Simulation summary

According to HSE12s, cubic Co₃Ge in Pm-3m, #221 has a total magnetic moment per atom of 1.3 μ_B/atom.
At the r²SCAN level, monoclinic FrAgCu₂Se₂ in C2/m, #12 shows a lattice parameter a of 9.945 Å, a b of 5.345 Å, a cell length c of 7.277 Å, a theoretical density of 5.290 g/cc, an average nearest-neighbor distance of 2.562 Å and a cell angle beta (conventional cell) of 91.34 degrees.
According to r2SCAN+D3(BJ)-ATM, rhombohedral BeCdZn₂Se₄ in R3m, #160 has a mh* (harmonic average over directions) of 0.402 m₀.
According to GGA-PBEsol, tetragonal Nb₄N₅ in I4/m, #87 ([100] axis strained by +1.5%, remaining dimensions unchanged) has a DOS near EF (about ±0.2 eV) of 0.220 states/eV per atom, a strain energy of 4.318 meV/atom and an applied uniaxial stress (σ > 0 for tension) of 8.037 GPa.
At the BLYP level, R-Nb₂O₅ in C2/m, #12 (-3% axial strain in the [001] direction) shows a strain energy of 8.459 meV/atom and an applied uniaxial stress (σ > 0 for tension) of -6.917 GPa.
At the SevenNet-0 (machine-learned potential) level, rhombohedral SrNi₃ in R-3m, #166 (remark: without LO-TO splitting) shows a highest phonon wavenumber at q = 0 (without LO–TO splitting) of 243 1/cm.
At the HSE06+D3(BJ) level, Tl2Ga2Se3Te in R3m shows a theoretical energy gap of 0.5 eV.
According to r²SCAN, triclinic Li₂Tl₂STeSe₂ in P1, #1 has a theoretical energy gap of 1.1 eV.
According to r²SCAN, Ba2TlSbO6 in I4/m (at 4 GPa) has a V/N of 15 Å³/atom.
At the optB88-vdW level, rhombohedral AlSiS in R-3m, #166 shows a theoretical lowest direct bandgap of 1.407 eV.
At the OFR2 level, rhombohedral Ga₃Al₂N₄P in R3m, #160 shows a DOS near EF (about ±0.2 eV) of 0.067 states/eV per atom.
According to DFT-LDA, GaAl3P2As2 in R3m has a ΔHf of -0.5 eV atom⁻¹.